DFT results

According to vdW-DF3-opt1, Zr3AuAl3Si2 (P-62m) has a near-Fermi-level density of states (DOS, window half-width ≈ 0.2 eV) of 0.599 states/eV per atom.
At the RPA@r2SCAN level, CsLaSeTe (R3m) shows a formation energy from the elements of -1.83 eV/atom.